tetragonal VWAl (space group I4mm) was studied in GGA-PBEsol, where its ρ × λ (directional average) equals 15.05 10⁻¹⁶ Ω m², its resistivity–mean free path product in the basal plane equals 16.85 10⁻¹⁶ Ω m², its c-axis resistivity scaling figure of merit (ρ_0λ) equals 12.41 10⁻¹⁶ Ω m², its Voigt-Reuss-Hill Poisson ratio ν_VRH equals 0.288, its longitudinal wave speed c_L in a polycrystal equals 5.676 km s⁻¹ and its transverse sound velocity v_t of the polycrystalline aggregate equals 3.099 km s⁻¹.
tetragonal Pd2PtAl (space group P4/mmm) was studied in GGA-PBEsol, where its ρ × λ (directional average) equals 8.419 10⁻¹⁶ Ω m², its resistivity–mean free path product in the basal plane equals 7.752 10⁻¹⁶ Ω m², its c-axis resistivity scaling figure of merit (ρ_0λ) equals 10.17 10⁻¹⁶ Ω m², its Voigt-Reuss-Hill Poisson ratio ν_VRH equals 0.356, its longitudinal wave speed c_L in a polycrystal equals 4.844 km s⁻¹ and its transverse sound velocity v_t of the polycrystalline aggregate equals 2.291 km s⁻¹.
Within GGA-PBEsol, cubic HfZnCuAl (space group F-43m) is found to have a ρ × λ (directional average) of 17.57 10⁻¹⁶ Ω m², a Voigt-Reuss-Hill Poisson ratio ν_VRH of 0.356, a longitudinal wave speed c_L in a polycrystal of 4.490 km s⁻¹, a transverse sound velocity v_t of the polycrystalline aggregate of 2.124 km s⁻¹ and an elastic Debye temperature θ_D of 287.8 K.
Within GGA-PBEsol, tetragonal ScTiP2 (space group P4/mmm) is found to have a ρ × λ (directional average) of 12.66 10⁻¹⁶ Ω m², a resistivity–mean free path product in the basal plane of 13.64 10⁻¹⁶ Ω m², a c-axis resistivity scaling figure of merit (ρ_0λ) of 11.08 10⁻¹⁶ Ω m², a Voigt-Reuss-Hill Poisson ratio ν_VRH of 0.243, a longitudinal wave speed c_L in a polycrystal of 7.574 km s⁻¹ and a transverse sound velocity v_t of the polycrystalline aggregate of 4.415 km s⁻¹.